Calculated properties

| Compound | Symmetry | Method | Electron effective mass [m_e] |
|---|---|---|---|
| ordered ZnSe0.75Te0.25 | R3m, no. 160 | DFT (r2SCAN) | 0.12 |